Computed values

initially bare Ge(100), with buckled dimers (p(2×2)), then modified (added HF: 6.3 per nm²), recoil ejection of HF from the surface, kick along the outward normal to the group HF as a whole, which has no covalent bonds to the surface and whose F is outermost, 1.28 nm² cell at 0 K; r2SCAN+rVV10 on r2SCAN geometries (remark: the same calculation in r2SCAN missed its lab check on differences between elements' cohesive energies); neutral HF removal energy at frozen geometry 1.23 eV
amorphous 3:2:1 indium-gallium-zinc oxide, Ga atom (bonded to 4 O; 2.60 Å from the defect) at interstitial H (charge -1; as a hydroxyl; nearest metals Ga at 2.6 Å, Ga at 2.6 Å, In at 2.6 Å, Ga at 2.6 Å and In at 2.7 Å); HSE06 on r2SCAN geometries (remark: such values missed their lab check; a learned potential made the glass; it may ionize in a larger cell; metals trap two of the electrons, and in HSE06 such forms are almost never as stable as charge +1); ⁷¹Ga quadrupolar coupling constant C_Q 17.1 MHz
Al-vacancy defect near the interface between Al₂O₃ and Al₀.₂₅Ga₀.₇₅N(0001), 4.1 Å into the Al0.25Ga0.75N from interface 2, the N face, (000-1), of Al0.25Ga0.75N against Al2O3, at a site bonded to 4 N, Fermi level at the VBM of Al0.25Ga0.75N, against fcc Al; r²SCAN (remark: one site in one model; not checked against measurements); formation energy for a defect charge of 0 9.34 eV; formation energy for a defect charge of -1 10.38 eV; formation energy for a defect charge of -2 11.89 eV; formation energy for a defect charge of -3 13.83 eV
dimerized Si(100)-(2×1) with one terminal Si-Br bond per dimer atom, etch step (*Si)2(*SiBr)SiBr + H2O(g) + H2O(g) → (*Si)2(*SiBr)Si(OH) + HBr(g) + H2O(g) (H2O replacing Br, with a second H2O as the proton's relay), 1.18 nm² surface cell; RPBE//r2SCAN+rVV10 (remark: not checked against measurements); ΔE_ads of the co-adsorbed reactant pair (negative if favorable) -0.14 eV; E_rxn (non-interacting products minus non-interacting reactants) 0.00 eV; energy of reaction from infinitely separated reactants to surface-bound products prior to desorption -0.05 eV; ΔE_des for removal of both gas-phase products 0.05 eV
hydroxylated bixbyite Y₂O₃(111) with 3.1 bridging OH/nm², reaction O-H* + SiH3(NiPr2) → O-SiH3* + HNiPr2 (first ligand exchange), 1.94 nm² surface cell; transition-state theory on rev-vdW-DF2//r2SCAN+rVV10 (remark: r2SCAN+rVV10 missed its lab check on barriers; a higher saddle may lie on the way; the products lie above the transition state); log10(k/s⁻¹) from the adsorbed state at 100 °C 1.5; log10(k/s⁻¹) from the adsorbed state at 200 °C 3.8; log10(k/s⁻¹) from the adsorbed state at 300 °C 5.3; log10(k/s⁻¹) from the adsorbed state at 400 °C 6.4
hydroxylated anatase TiO₂(001), with 4.7 terminal OH per nm², after replacing 4.7 OH per nm² by Cl, reaction OH(surface) + HCl(g) → Cl(surface) + H2O(g), 1.28 nm² surface cell; HSE06//r2SCAN+rVV10 (remark: not checked against measurements); average ΔE of reaction over the coverage range from 3.1 per nm² to the present coverage 0.24 eV
m-Hf₀.₅Zr₀.₅O₂ (001) slab in vacuum (P21/c, 6 cation layers), Hf and Zr in alternate planes, 2×1 cell, bare, doped with 1 Ta for Hf and 1 N for O per 53 Å² cell, dopants in the middle layers; PBEsol on r2SCAN+rVV10 geometries (remark: not checked against measurements); Ta solution energy with monoclinic TaON as source and monoclinic HfO₂ as sink 0.505 eV per Ta
C-type Dy₂O₃, interstitial Pt atom; G0W0@r2SCAN + r2SCAN relaxation energies (remark: a lower state may be missing; spin-orbit coupling matters here, and is left out; less sure for a partly filled d or f shell; an unsure finite-size correction; a charge may not be stable; the host's gap may be too narrow; not converged with the cell's size; not checked against measurements); triple donor level (3+/2+) above E_v 1.53 eV
alpha-MoO3 in Pnma, interstitial W; r2SCAN+rVV10 with HSE06 band edges (remark: a lower state may be missing; spin-orbit coupling matters here, and is left out; less sure for a partly filled d or f shell; a charge may not be stable; the host's gap is unsure); transition level (4+/3+) above E_v 1.76 eV; transition level (4+/3+) below E_c 1.49 eV
amorphous Ga-Zn-O with Ga:Zn = 2:1, O atom (bonded to 2 Ga and 1 Zn; 3.24 Å from the defect) at an O vacancy (charge 0; the missing O was bonded to 2 Ga and 2 Zn; nearest metals Zn at 1.6 Å, Zn at 1.6 Å, Ga at 1.9 Å, Ga at 2.5 Å and Ga at 3.5 Å); r²SCAN (remark: such values missed their lab check; a learned potential made the glass); ¹⁷O quadrupolar coupling constant C_Q 5.22 MHz; EFG asymmetry parameter η 0.67
hydroxylated (1̄11) face of monoclinic-phase ZrO₂ bearing 4.5 bridging OH groups per square nanometer, surface Zr atom (bonded to 6 O, and to O of the adsorbate; 1.6 Å below the adsorbate-free surface's top heavy atom; one of 2 alike) beside intact adsorbed Si(nPr)(OMe)3, areal coverage of 0.75 per square nanometer; PBEsol ΔSCF on r2SCAN+rVV10 geometries (remark: its lab check passed, but had no case like this; a bond of the surface opens; less sure for a transition metal in a compound); Zr 3d5/2 binding energy shift relative to the substrate peak 0.05 eV
vacant O site near the interface between SiO₂ and relaxed Si₀.₂₅Ge₀.₇₅(001), a-SiO₂ side, 1.5 Å from interface 1, site with 2 Si nearest neighbors; HSE (remark: one site in one model; one charge is only metastable; this method missed its lab check; includes rebonding); trap energy E_T − E_v in Si₀.₂₅Ge₀.₇₅ band-edge reference, vertical transition +1 → 0 0.74 eV; lattice relaxation energy following the vertical +1 → 0 transition 2.68 eV; ΔQ (+1/0) 9.3 amu^½ Å